Computed values

| formula | symmetry | case | functional | remark | result |
|---|---|---|---|---|---|
| Pb3Cd2S3Te2 | R3m | +3% uniaxial strain along [1-100] | DFT (r2SCAN) | - | harmonic average of the effective mass of holes over crystal directions 0.494 m_e; E_strain 1.973 meV per atom; applied uniaxial stress (σ > 0 for tension) 0.483 GPa |
| MnPt4Pd3 | I4/mmm | - | r2SCAN-L | - | density of electronic states g(E) within roughly 0.2 eV on either side of the Fermi level 1.196 states/eV per atom; spin polarization P close to the Fermi level 6.51 %; highest spin magnetic moment among all atomic sites 3.967 μB |
| Ni₅Al | Pmmn | - | DFT (r2SCAN) | - | volume per atom 10.8 Å3/atom |
| In4PAsSb2 | I-42m | - | DFT-PBEsol | - | volume per atom 30.5 Å3/atom |
| Cu₂CrSiSe₄ | I4̄2m | - | DFT (r2SCAN) | - | density of electronic states g(E) within roughly 0.2 eV on either side of the Fermi level 0.166 states/eV per atom; spin polarization P close to the Fermi level 99.98 %; highest spin magnetic moment among all atomic sites 3.826 μB |
| Mo₂In₂C | P6₃/mmc | - | PET-OMAD-S (machine-learned potential) | - | G_H 46.63 GPa; Young's modulus E in the Hill approximation 124.8 GPa; elastic stiffness constant C11 205.9 GPa; elastic stiffness constant C12 92.71 GPa; elastic stiffness constant C13 74.11 GPa; elastic stiffness constant C33 270.7 GPa |
| Fe₂Ir₃ | C2/m | 120° spin spiral | DFT-PBEsol | - | density of electronic states g(E) within roughly 0.4 eV on either side of the Fermi level 1.124 states/eV per atom; highest spin magnetic moment among all atomic sites 2.142 μB; total energy with respect to the ferromagnetically initialised state -27.49 meV per Fe atom |
| KRbCd₂Ir₂Cl₁₂ | C2 | +2% [100] uniaxial strain | DFT (r2SCAN) | doubtful | electron band mass 4.94 m_e |